Calculated properties

V_O + F near the interface of o-Hf₀.₅Zr₀.₅O₂(100) on amorphous Al₂O₃, d_int = 0.0 Å (in a-Al₂O₃, from interface #1); HSE06 (remark: one site in one model); net spin magnetic moment in charge state +1: 0.00 Bohr magnetons; d(F–Hf), shortest bond of the F atom, q = +1: 2.156 Å; Q(F) from IAO analysis, charge state +1: -0.48 e
bare (110) surface of rutile TiO₂, N atom (in C6H14N; bonded to 2 C, and to Ti of the surface) of the adsorbed product of the step SiH3(NiPr2) → SiH3* + NiPr2*, surface coverage 0.87 nm⁻²; PBEsol ΔSCF on r²SCAN+rVV10 geometries (remark: its lab check passed, but had no case like this; the product may have lower forms); BE(N 1s) relative to E_vac of the surface prior to adsorption (single-line experimental calibration): 403.37 eV